Calculated properties

PBEsol on HSE06 geometries predicts that Mg on Zr's site next to Y on Zr's site in monoclinic ZrO2 in P21/c (charge 0, spin 1/2, about C1 symmetry, nucleus: Zr with 7 O at 2.11 to 2.28 Å, 3.12 Å from the atom with the most spin) has a quadrupole coupling eQVzz/h of ⁹¹Zr of -37.6 MHz and a net spin on the atom (in its Voronoi cell) of -0.005 electrons.
HISS gives a Ru substitutional on In in cubic In2O3 (In site, CN = 6 (O), d_avg = 2.18 Å, M = 3 μB (q = +2), 2 μB (q = +1)) (remark: such values missed their lab check) a vertical emission energy if radiative (electron capture at charge +2) of 1.19 eV and a vertical photoionization energy (electron release from charge +1) of 2.83 eV.
CCSD(T)//ωB97X-D3(BJ) gives the gas-phase ion-pair formation e⁻ + PCl2(NEt2) → PCl(NEt2)⁺ + Cl⁻ + e⁻ (remark: not checked against measurements) a thermochemical threshold energy at 0 K of 6.33 eV.
GGA-PBEsol gives halite-structure MgO with 2 Ga at Mg sites plus 1 Mg vacancy, 16 formula units per cell (most stable configuration found, fully relaxed, I4/mmm symmetry, pseudocubic a ≤ b ≤ c) (remark: not checked against measurements) a lattice constant a of 4.202 Å, a lattice constant b of 4.202 Å, a lattice constant c of 4.218 Å and a volume per formula unit of 18.62 Å³.
PBEsol on HSE06 geometries predicts that a pair made of a Mg substitutional on Si and a vanadium substitutional on Si in 4H-SiC (4H polytype, charge -2, spin 1/2, on the quasi-cubic site of Si and the quasi-cubic site of Si, about C1 symmetry, nucleus: Si with 4 C at 1.81 to 1.90 Å, 3.1 Å from the atom with the most spin) (remark: the isotropic part lacks core polarization) has an isotropic ²⁹Si hyperfine coupling a of -35.0 MHz and an axial ²⁹Si hyperfine coupling b (A∥ = a + 2b) of -1.84 MHz.
r²SCAN gives a Zn atom (bonded to 4 O; 2.89 Å from the defect) at interstitial H (charge -1; as a hydroxyl; nearest metals Ga at 2.2 Å, Ga at 2.5 Å, Zn at 2.6 Å, Zn at 2.6 Å and Zn at 2.9 Å) in amorphous Ga-Zn-O with Ga:Zn = 1:5 (remark: such values missed their lab check; a learned potential made the glass; it may ionize in a larger cell; metals trap two of the electrons, and in HSE06 such forms are almost never as stable as charge +1) a quadrupole coupling C_Q of ⁶⁷Zn of -20.6 MHz and a field-gradient asymmetry η of 0.64.
HSE gives a missing O atom with 2 Al in place of 2 of its Hf neighbours near the interface of monoclinic HfO2(001) on amorphous SiO2 (within monoclinic HfO2, 0.2 Å away from interface no. 1) (remark: one site in one model) a net spin moment (charge state -1) of 1 μB and a largest Hirshfeld spin of one atom, on Si (charge state -1) of 0.63 μB.
HSE06 on r2SCAN geometries predicts that an O atom (bonded to 2 Ga and 1 Zn; to 2 Ga and 2 Zn without the defect; 3.12 Å from the defect) at an O vacancy holding one H (charge -1; as H on metal; the missing O was bonded to 1 In, 1 Ga and 2 Zn; nearest metals Ga at 1.7 Å, Zn at 1.9 Å, Zn at 1.9 Å, In at 2.6 Å and Ga at 3.2 Å) in amorphous phase of In-Ga-Zn-O with 4:2:3 cation stoichiometry (remark: such values missed their lab check; a learned potential made the glass; metals trap two of the electrons, and in HSE06 such forms are almost never as stable as charge +1) has a quadrupole coupling C_Q of ¹⁷O of 2.70 MHz.
LC-ωPBE-D3(BJ)/SMD//B3LYP-D4 predicts that GeH(SiH3)2–SiH3 + H3O⁺(aq) (Ge–Si acid hydrolysis, SiGe cluster model) (3 explicit H2O added, c(etchant) = 1 mol/L, alternative path other than the lowest found, dissociative) (remark: this method missed its lab check; rough, as a constrained structure stands in for a saddle; ωB97M-V's barriers for Ge and SiGe are far above those from measured etch rates) has a Gibbs energy barrier at 25 °C (largest rise from the reactants or any minimum reached first) of 213.9 kJ/mol.
DD-r2SCAN predicts that the Mg–N complex (Mg_Zn–N_O) in monoclinic InGaZnO4 in P2/m (with an ordered cation distribution, O site with local environment 2 Ga + 2 Zn, mean neighbour distance 2.03 Å, net spin moment 1 μB when the charge is +2 and 0 μB when it is +1, in a metastable geometry when it is +2) (remark: one charge is never the lowest (negative U); the pair isn't bound at some charges; from an extrapolated curve; such barriers missed their lab check, and real ones can be far lower) has a classical capture barrier from the configuration-coordinate curves (hole capture at charge +1) of 0.00 eV.
r2SCAN-D4/SMD//B3LYP-D4 gives HF2⁻-induced splitting of AlCl2(H2O)-OAl(OH)2(H2O) (Al2O3 model cluster) at its Al–O bond under aqueous conditions (with 3 extra explicit water molecules and 1 M etchant, route where the new group first attaches to the metal) (remark: this method missed its lab check; the metal has fewer neighbors than in many solids, so may react far more easily than its film; the metal may hold too few waters; ωB97M-V's barriers on metals are below measured ones; forms with a further bridge, which can be much lower, were left out) a Gibbs energy barrier at 25 °C (largest rise from the reactants or any minimum reached first) of 31.5 kJ/mol and a log10 of the Eyring rate per bond in s⁻¹ (25 °C, 1 mol/L of etchant) of 7.3.
DD-PBE0 on HSE06 geometries gives a Tc substitutional on Si in β-Si3N4 (charge 0, spin 1/2, about Cs symmetry, nucleus: Si with 4 N at 1.72 to 1.73 Å, 5.32 Å from the atom with the most spin, mean of 2 alike) (remark: the isotropic part lacks core polarization) an isotropic ²⁹Si hyperfine coupling a of -2.33 MHz and an axial ²⁹Si hyperfine coupling b (A∥ = a + 2b) of -0.28 MHz.
r²SCAN gives an In atom (bonded to 5 O; 2.88 Å from the defect) at interstitial H (charge +1; as a hydroxyl; nearest metals In at 2.5 Å, In at 2.7 Å, In at 2.7 Å, In at 2.8 Å and In at 2.9 Å) in amorphous In-Ga-O with In:Ga = 2:1 (remark: such values missed their lab check, which had only other elements; a learned potential made the glass) a quadrupole coupling C_Q of ¹¹⁵In of 205 MHz and a field-gradient asymmetry η of 0.61.
r²SCAN gives Ge-substituted ZnO in the zinc blende structure, 4.17% of cation sites, charge-balanced by empty cation sites (4.17% of cation sites) (fully relaxed, single Zn44Ge2O48 SQS) (remark: not checked against measurements) a lattice constant a of 4.552 Å.
HSE gives Hg on Al's site in α-Al2O3 in R-3c (net spin 0 μB at charge -1 and 1 μB at charge -2) (remark: such values missed their lab check) an emission width at 0 K (hole capture at charge -2) of 0.68 eV.
r²SCAN gives an In atom (bonded to 5 O; 3.45 Å from the defect) at interstitial H (charge +1; as a hydroxyl; nearest metals In at 2.6 Å, In at 2.6 Å, In at 2.6 Å, In at 2.8 Å and In at 3.4 Å) in amorphous In-Zn-O with In:Zn = 5:1 (remark: such values missed their lab check, which had only other elements; a learned potential made the glass) a quadrupole coupling C_Q of ¹¹⁵In of 178 MHz and a field-gradient asymmetry η of 0.63.
G0W0@ωB97X-D3(BJ)//ωB97X-D3(BJ) predicts that gaseous BCl(NEtMe) (name: chloro(ethylmethylamido)boron) (remark: not checked against measurements) has a binding energy of occupied level 19 (counted from the highest, with levels of like energy grouped) of 24.4 eV, a binding energy of occupied level 20 (counted from the highest, with levels of like energy grouped) of 25.3 eV and a binding energy of occupied level 21 (counted from the highest, with levels of like energy grouped) of 28.6 eV.
RPBE//rev-vdW-DF2 predicts that the step HfF* → Hf* + F* on HfSi(210) (Si termination, axes b < c < a) (remark: this method puts whole depositions too far uphill) has a reaction energy (each species adsorbed separately) of 1.08 eV.
r²SCAN predicts that the recoil ejection of HfF5 from the surface of rearranged form of amorphous HfO2 with F, then modified (added HF: 1.7 per nm²) (HfF5 incl. shared ligands, outward surface-normal kick, 1 Hf-O, 4 F-Hf surface bonds, Hf 1.84 Å below the top atom, 1.19 nm² cell, 0 K) (remark: a learned potential made the glass) has a mean Bader charge of the O bonded to it (before the kick) of -1.28 e.
GGA-PBEsol predicts that O diffusion along the Σ7 (21-30)[0001] symmetric tilt grain boundary in hcp Ru (remark: the same calculation in r2SCAN missed its lab check) has an activation energy including any defect formation (along [0001]) of 0.76 eV, an activation energy including any defect formation (along [4-510]) of 2.52 eV, an activation energy in the easiest direction minus the bulk's of -0.27 eV and an activation energy in the easiest direction minus the bulk's, plus the segregation energy of -2.46 eV.
optB88-vdW//rev-vdW-DF2 gives the reaction CH3CH* → CH2CH* + H* on Al-terminated D023-ZrAl3(110) (remark: not checked against measurements) a reaction energy (each species adsorbed separately) of 0.51 eV.
ωB97X-D3(BJ) gives the first-order saddle point on the gas-phase ligand-exchange pathway from MoO(CH3)3Cl + Al(CH3)3 to MoO(CH3)4 + Al(CH3)2Cl (singlet pathway) a magnitude of the imaginary frequency of 44 cm-1 and a total Hirshfeld charge on the first reactant's atoms of 0.22 e.
DFT-LDA predicts that polar orthorhombic (Pca21) ZrO2 with La on 3.12% of the cation sites, Sc on 3.12% of the cation sites and compensating vacancies on 1.56% of the O sites (stress-free, one quasi-random Zr30LaScO63 cell) (remark: not checked against measurements) has a lattice constant a of 5.219 Å, a lattice constant b of 5.022 Å and a lattice constant c of 5.052 Å.
r2SCAN (VASP) predicts that O substituting for Sb at the (110) antiphase boundary in cubic GaSb in F-43m (charge q = +1, vs. the same site in the bulk crystal) (remark: not checked against measurements; the charge may not stay on the guest; may be too low, as whole planes slid) has a site energy (1.2 Å from the fault's middle, beside 3 Ga and 1 Sb) of 0.060 eV, a site energy (3.2 Å from the fault's middle, beside 4 Ga) of -0.065 eV and a site energy (5.4 Å from the fault's middle, beside 4 Ga) of -0.002 eV.